1. Mg₆GaGe₂ (space group P6̄2m): r2SCAN+rVV10 average volume per atom 19.8 Å3/atom
2. Ge3Te4 (space group R-3m), no spin: r2SCAN+rVV10 average volume per atom 27.2 Å3/atom
3. double perovskite La₂MgSnO₆: r2SCAN meta-GGA average volume per atom 13.0 Å3/atom
4. ZrOTe (space group P4/nmm): r2SCAN+D3 average volume per atom 19.8 Å3/atom
5. Ba₂Nb₂O₇ (space group P1̄): r2SCAN meta-GGA average volume per atom 17.9 Å3/atom
6. TiTaC₂ (space group I4₁/amd): r2SCAN meta-GGA average volume per atom 10.6 Å3/atom
7. Zn2(BO3)(OH) (space group P21): r2SCAN meta-GGA average volume per atom 11.8 Å3/atom
8. La₃Sc₅O₁₂ (space group Ia3̄d): HSE06 hybrid DFT average volume per atom 14.2 Å3/atom
9. Cu₂HgSiTeS₃ (space group Cm): r2SCANh average volume per atom 21.2 Å3/atom
10. AgAuO₂ (space group P2₁/c): r2SCAN meta-GGA average volume per atom 14.5 Å3/atom
11. HgGaSbTe (space group R3m): HSEsol average volume per atom 30.8 Å3/atom
12. Nb₂PtTe₆ (space group C2/m): r2SCAN+D4 average volume per atom 26.9 Å3/atom
13. BiSiTe₃ (space group P3̄1m): vdW-DF-cx average volume per atom 32.5 Å3/atom
14. Ca3N2 (space group R-3c): HSE06 hybrid DFT average volume per atom 18.1 Å3/atom
15. V₇Rh (space group Im3̄m): r2SCAN meta-GGA average volume per atom 13.2 Å3/atom
16. ThRu₂Al₁₀ (space group Cmcm): r2SCAN meta-GGA average volume per atom 16.4 Å3/atom